First-principles data

wz-GaN:Zn,Zr with 8.33% Zn and 8.33% Zr as percentages of all cation sites, (0001) film, εxx = εyy = +2%, single SQS cell (Ga₄₀Zn₄Zr₄N₄₈), single ferroelectric domain by GGA-PBEsol (remark: the same calculation in r2SCAN+rVV10 missed its lab check) → piezoelectric constant d33,f of a clamped film (along its normal) 5.32 pm/V
polar o-Hf₀.₅Zr₀.₅O₂ co-doped on the cation sublattice with Al (3.12%) and P (3.12%), zero stress, single Hf₁₅Zr₁₅AlPO₆₄ SQS, single domain, axis 1 ∥ long axis, axis 3 ∥ P (fluorite reference) by HSE06 hybrid DFT (remark: not checked against measurements) → piezoelectric constant d33,f of a clamped film (along c) -4.48 pm/V
polar orthorhombic Hf₀.₅Zr₀.₅O₂ with Sn substituting for 6.25% of the cations, coherently strained (111) film, -2% biaxial, disorder represented by one Hf₁₅Zr₁₅Sn₂O₆₄ quasirandom cell, single ferroelectric domain, 1-axis long, 3-axis parallel to the fluorite-referenced polarization by r2SCAN meta-GGA (remark: not checked against measurements) → piezoelectric constant d33,f of a clamped film (along its normal) -3.48 pm/V
aluminum-substituted ZrO₂ in the polar oIII phase (Pca2_1, 12.5 cat.% dopant aggregated on neighboring cation sites, compensated by V_O on 3.12% of the O sublattice), 0 GPa, relaxed Zr₂₈Al₄O₆₂ supercell, single domain, 1-axis on the long axis, 3-axis on the polarization vector as defined from cubic fluorite by GGA-PBEsol (remark: not checked against measurements) → piezoelectric constant d33,f of a clamped film (along c) -7.21 pm/V